{"compound": "barium calcium titanium hydride BaCa2Ti2H14", "space_group": "No. 139", "method": "r²SCAN", "G [GPa]": 41, "modulus of elasticity in tension [GPa]": 99}
{"compound": "lutetium manganese germanide LuMn2Ge2", "space_group": "No. 139", "method": "r²SCAN", "G [GPa]": 53, "modulus of elasticity in tension [GPa]": 130}
{"compound": "Cu3Au-type Zr3In", "method": "r²SCAN", "G [GPa]": 55, "modulus of elasticity in tension [GPa]": 140}
{"compound": "sodium orthoantimonate (Na3SbO4)", "space_group": "No. 13", "method": "r²SCAN", "G [GPa]": 51, "modulus of elasticity in tension [GPa]": 127}
{"compound": "hafnium silicide Hf3Si2", "space_group": "No. 127", "method": "r²SCAN", "G [GPa]": 105, "modulus of elasticity in tension [GPa]": 256}
{"compound": "Na6(SO4)2ClF", "space_group": "Fm-3m", "method": "r²SCAN", "G [GPa]": 30, "modulus of elasticity in tension [GPa]": 74}
{"compound": "lanthanum ruthenium nitride La2RuN3", "space_group": "No. 71", "method": "r²SCAN", "G [GPa]": 84, "modulus of elasticity in tension [GPa]": 215}
{"compound": "manganese cobalt phosphide MnCoP2", "space_group": "No. 26", "method": "r²SCAN", "G [GPa]": 127, "modulus of elasticity in tension [GPa]": 303}
{"compound": "copper technetium iodide Cu2TcI6", "space_group": "No. 148", "method": "r²SCAN", "G [GPa]": 7, "modulus of elasticity in tension [GPa]": 18}
{"compound": "zirconium nickel phosphide Zr2NiP2", "space_group": "No. 194", "method": "r²SCAN", "G [GPa]": 94, "modulus of elasticity in tension [GPa]": 237}
{"compound": "ordered MgTe0.2S0.8", "space_group": "No. 139", "method": "r²SCAN", "G [GPa]": 48, "modulus of elasticity in tension [GPa]": 117}
{"compound": "MnCu7 intermetallic", "space_group": "No. 225", "method": "r²SCAN", "G [GPa]": 57, "modulus of elasticity in tension [GPa]": 151}
{"compound": "Ta8CN7", "space_group": "No. 225", "method": "r²SCAN", "G [GPa]": 137, "modulus of elasticity in tension [GPa]": 364}
{"compound": "NiAs-type TiSb", "space_group": "P63/mmc", "method": "r²SCAN", "G [GPa]": 48, "modulus of elasticity in tension [GPa]": 122}
{"compound": "strontium gold silicide SrAu3Si", "space_group": "No. 129", "method": "r²SCAN", "G [GPa]": 26, "modulus of elasticity in tension [GPa]": 72}
{"compound": "Rb2AsS3", "space_group": "No. 12", "method": "r²SCAN", "G [GPa]": 7, "modulus of elasticity in tension [GPa]": 18}
{"compound": "VCoIr intermetallic", "space_group": "No. 194", "method": "r²SCAN", "G [GPa]": 146, "modulus of elasticity in tension [GPa]": 369}
{"compound": "lithium iron phosphide Li2Fe12P7", "space_group": "No. 174", "method": "r²SCAN", "G [GPa]": 78, "modulus of elasticity in tension [GPa]": 196}
{"compound": "Fe2Co3Al", "space_group": "Cmmm", "method": "r²SCAN", "G [GPa]": 122, "modulus of elasticity in tension [GPa]": 306}
{"compound": "platinum tin telluride PtSnTe", "space_group": "No. 198", "method": "r²SCAN", "G [GPa]": 61, "modulus of elasticity in tension [GPa]": 153}
{"compound": "Ho2CTe", "space_group": "No. 166", "method": "r²SCAN+rVV10", "G [GPa]": 65, "modulus of elasticity in tension [GPa]": 160}
{"compound": "dysprosium nickel antimonide Dy5Ni2Sb", "space_group": "No. 140", "method": "r²SCAN", "G [GPa]": 25, "modulus of elasticity in tension [GPa]": 66}
{"compound": "ordered Mg0.5Cd0.5Te", "space_group": "No. 115", "method": "r²SCAN+rVV10", "G [GPa]": 13, "modulus of elasticity in tension [GPa]": 36}
{"compound": "GaRuO4", "space_group": "Cmmm", "method": "r²SCAN", "G [GPa]": 89, "modulus of elasticity in tension [GPa]": 232}
{"compound": "CaSb2Te4", "space_group": "R-3m", "method": "r²SCAN+rVV10", "G [GPa]": 20, "modulus of elasticity in tension [GPa]": 50}
{"compound": "manganese iron silicide MnFe3Si8", "space_group": "No. 123", "method": "r²SCAN", "G [GPa]": 125, "modulus of elasticity in tension [GPa]": 309}
{"compound": "V3Cr2Ga intermetallic", "space_group": "No. 164", "method": "PBEsol", "G [GPa]": 90, "modulus of elasticity in tension [GPa]": 237}
{"compound": "ordered Hg0.2Cd0.8S", "space_group": "No. 160", "method": "r²SCAN+rVV10", "G [GPa]": 15, "modulus of elasticity in tension [GPa]": 43}
{"compound": "Ba6Au3In intermetallic", "space_group": "No. 38", "method": "r²SCAN", "G [GPa]": 6, "modulus of elasticity in tension [GPa]": 18}
{"compound": "tantalum iron boride TaFeB3", "space_group": "No. 63", "method": "r²SCAN", "G [GPa]": 213, "modulus of elasticity in tension [GPa]": 505}
{"compound": "Rb2TeS4", "space_group": "No. 12", "method": "r²SCAN+rVV10", "G [GPa]": 13, "modulus of elasticity in tension [GPa]": 33}
{"compound": "FeNi8", "space_group": "P-31m", "method": "r²SCAN", "G [GPa]": 105, "modulus of elasticity in tension [GPa]": 271}